Calculated properties

- MgInSnSb (P4mm), +0.75% uniaxial strain along [001]: GGA-PBEsol volume 24.8 Å³/atom
- Ag3TlZrS4 (#215), +1% biaxial strain in the (001) plane: DD-PBE0 theoretical band gap 3.05 eV
- SrCaTiO4 (#63), on the lattice of SrCaGeO4: GGA-PBEsol (remark: doubtful) mean electron mass 0.55 m_e
- Cs3Cl2Br (#164): TPSS theoretical smallest direct gap 5.207 eV
- Sn5SSe3Te (#107), at 0.5 GPa: GGA-PBEsol volume 26.7 Å³/atom
- C5H6N2O4 (#2): HSE06+D3 longest distance from C to its first shell of neighbours 1.312 Å
- Rh3Ni3Ag2Al8 (#123): GGA-PBEsol elastic constant C33 176.9 GPa, elastic constant C44 99.60 GPa, Poisson's ratio (Hill average) 0.342, longitudinal speed of sound in a polycrystal 5.832 km/s, transverse speed of sound in a polycrystal 2.855 km/s, elastic Debye temperature 402.6 K
- VW3O8 (#59): r²SCAN energy of formation -2.23 eV/atom